DFT results

amorphous In-Zn-O with In:Zn = 5:1, In atom (with a share of the trapped electrons; neighbours O at 2.10, 2.15, 2.19, 2.33 and 2.60 Å; nearest metal In at 3.10 Å; 1.85 Å from the defect) at an O vacancy (charge 0; the missing O was bonded to 3 In; nearest metals In at 1.7 Å, In at 1.8 Å, In at 2.1 Å, In at 3.5 Å and In at 3.8 Å) | DFT-r2SCAN (remark: a learned potential made the glass; it may ionize in a larger cell) | increase in s-electron count within the atomic sphere relative to the same atom without the defect: 0.07
bare β-Mo2N(001), ordered monolayer of the amine C8H19N (R-NH2 → RNH2*, R = octyl), 5.54 molecules/nm², 1 per cell | BEEF-vdW on rev-vdW-DF2 geometries (remark: not checked against measurements; r2SCAN+rVV10's magnetism here may be an artefact; the uncoated surface has a lower, rebuilt form) | per-molecule reaction energy ΔEr (from the uncoated surface and gaseous reactant, ΔEr < 0 favorable): -1.07 eV
BAs (F-43m) with 6.25% of the B atoms replaced by Sn (2.3×10²¹ cm⁻³), without spin-orbit coupling, periodic arrangement of neutral dopant atoms, undoped bulk r2SCAN cell dimensions | LAK on r²SCAN geometries (remark: the same calculation in HSE06 missed its lab check) | calculated band-gap change ΔEg for jellium electron doping of the pure host to the same carrier concentration: -0.019 eV | optical effective mass m*_opt of the dopant-free host with as many extra electrons and a uniform neutralizing background: 0.419 m_0 | unscreened Drude plasma energy with the dopants replaced by jellium at the same free-electron density: 2.74 eV
bare In0.5Ga0.5As(110), recoil ejection of As from the surface, kick along the outward normal to the As atom, which has 2 As-Ga and 1 As-In bonds to the surface and lies 0.18 Å below the highest atom, 1.46 nm² cell at 0 K | DFT-r2SCAN | average As-Ga bond length to the surface before the kick: 2.46 Å | pre-recoil As–In bond distance between the kicked species and the surface: 2.61 Å | QTAIM charge of the kicked As atom prior to the kick: -0.63 e | mean Bader charge on the bonded Ga neighbors before the kick: 0.67 e | mean Bader charge on the bonded In neighbors before the kick: 0.72 e
Ir(111), with a quarter layer of O in fcc hollows (2×2), Cl atom (bonded to Nb; Cl-Nb 2.28 Å; one of 2 alike) of intact adsorbed NbCl5, coverage 0.98 per nm² | PBEsol ΔSCF on r²SCAN+rVV10 geometries (remark: its lab check passed, but had no case like this; partly dissociated, with a bond stretched by over 18%; at best metastable, as a reacted form is lower; a bond of the surface opens) | Cl 2p3/2 BE (vs. EF, one-point calibration to experiment): 197.99 eV
Si(100)-(2×1):H with one H bonded to each Si of every dimer, band of the antisymmetric stretch of H bonded to Ru and Si (one mode per cell) at the reacting site after the step Si-H* + Ru(EtCp)(dmpd) → Si-Ru(EtCp)* + Hdmpd (dmpd = 2,4-dimethylpentadienyl), computational cell 1.2 nm² in area | DFT-PBEsol (remark: the product may have lower forms) | ν̃_harm: 1033 cm-1
β-Si3N4(0001) with 6.0 NH2 and 6.0 NH per nm², band of the rock of NH2 bonded to Si (the higher in wavenumber of 2 such; 3 modes per cell) at the reacting site after the step N-H* + HfI4 → N-HfI3* + HI, 1.5 nm² cell | rev-vdW-DF2 (remark: such values missed their lab check in r2SCAN+rVV10; the product may have lower forms) | intensity-weighted band centre (harmonic): 870 cm-1
interstitial hydrogen near the interface between SiO2 and Si(111), distance to interface 1 = 2.0 Å, in a-SiO2, CN(O) = 1 at q = +1, CN(Si) = 1 at q = -1 | DFT-HSE06 (remark: one site in one model; shallow levels aren't counted; its rebonding leaves an atom further out short of a bond; the defect moves or rebonds away from this site; its depth differs with its charge) | stable charge state at the Si VBM: 1 e | stable charge state at the Si CBM: -1 e
hydroxylated monoclinic HfO2(-111), with 2.3 terminal OH, 2.3 bridging OH and 2.3 H2O per nm², O atom (bonded to H and C; accepting an H bond from O, donating 2 H bonds to O) of intact adsorbed acetylacetone (enol), coverage 0.76 per nm² | HSE06 ΔSCF on r²SCAN+rVV10 geometries (remark: not checked against measurements; at best metastable, as a reacted form is lower) | ΔBE of O 1s with respect to O bonded to H and C in isolated gas-phase acetylacetone: 0.53 eV
sublimation In2(NHtBu)2(NMe2)4(s) → In2(NHtBu)2(NMe2)4(g), hypothetical P21/c molecular crystal with 2 formula units in the primitive cell, packing taken from the Al analog | PBE0-D4//rev-vdW-DF2 (remark: the same calculation in rev-vdW-DF2 missed its lab check on differences between like compounds; the real compound may be bridged, and far less volatile) | sublimation energy at 0 K without ZPE: 116.5 kJ mol⁻¹ | sublimation enthalpy at 298 K, estimated as the static lattice energy magnitude minus 2RT: 111.5 kJ mol⁻¹ | DFT-D4 dispersion term in the electronic sublimation energy: 133.8 kJ mol⁻¹
Ge(110) with a monolayer of H (one on each outermost Ge atom), etch step (*Ge)(*GeH)2Ge• + PF5(g) → (*Ge)(*GeH)2GeF + PF4(g) (the dangling bond taking F from PF5), simulation box with 1.36 nm² in-plane area | r²SCAN+rVV10 | Ge-F distance at the transition state (a bond that the reaction forms): 2.04 Å | scissile F–P bond length in the transition structure: 1.90 Å
wurtzite aluminum nitride, silicon-vacancy pair (Si(Al)–V(N)), net magnetization 1 μB (q = -1), 0 μB (q = -2), metastable geometry for q = -1 | DFT-r2SCAN (remark: one charge is never the lowest (negative U)) | ΔQ (-1/-2): 2.37 amu^½ Å | maximum displacement of any atom between the q = -1 and q = -2 geometries: 0.34 Å
ZrF4 (β polymorph), (-111) surface, ligand transfer F* + SOCl2 → Cl* + SOFCl, which hands Cl to a top Zr atom (originally bonded to 6 F), periodic surface cell, 1.80 nm² in area | RPBE//r²SCAN+rVV10 (remark: not checked against measurements) | binding energy of the reactant on the surface before reaction (negative if bound): 0.48 eV | overall reaction energy, separated reactants to separated products: 0.73 eV | reaction energy to the adsorbed products, referenced to the separated reactants, excluding desorption: 1.57 eV | ΔE_rxn (separated reactants → separated products, lowest-energy surface configuration found): 0.37 eV
amorphous Ga-Zn-O with Ga:Zn = 2:1, O atom (neighbours Ga at 1.82 Å (which has 4 O), Ga at 1.94 Å (4 O), Ga at 1.95 Å (4 O); 1.69 Å from the defect) at an O vacancy (charge +2; the missing O was bonded to 2 Ga and 1 Zn; nearest metals Ga at 1.9 Å, Ga at 2.1 Å, Zn at 2.5 Å, Ga at 3.4 Å and Ga at 3.5 Å), broadening width 1 eV, energies corrected to reproduce the experimental peak in ZnO | LAK with a full core hole on r²SCAN geometries (remark: such values missed their lab check; a learned potential made the glass) | rising-edge energy at 0.25 Mb in the O K-edge absorption spectrum: 532.97 eV | O K-edge XAS intensity-weighted average energy (IWAE, 528–548 eV): 538.58 eV | 1st peak energy in O K-XANES (of 3 peaks): 534.2 eV | photon energy of O K-edge absorption peak 2 of 3: 536.9 eV | O K-edge photoabsorption peak location (no. 3 of 3): 540.5 eV
wurtzite gallium nitride, magnesium-silicon pair (Mg(Ga)–Si(Ga)), charge 0, atom: N with 1 Si at 1.74 Å, 2 Ga at 1.97 to 1.98 Å and 1 Mg at 2.09 Å, 1.7 Å from the defect | DFT-r2SCAN | net Bader charge on N in the ground state: -1.98 e | Δq_Bader(N) relative to the pristine bulk: -0.37 e
amorphous In-Ga-O with In:Ga = 1:2, O atom (bonded to 1 In and 2 Ga; 2.54 Å from the defect) at interstitial H (charge -1; as H on metal; nearest metals Ga at 1.6 Å, Ga at 2.2 Å, Ga at 2.6 Å, In at 2.8 Å and Ga at 3.1 Å) | LAK on r²SCAN geometries (remark: such values missed their lab check; a learned potential made the glass; usually not the lowest form at this charge) | ¹⁷O quadrupolar coupling constant C_Q: 5.22 MHz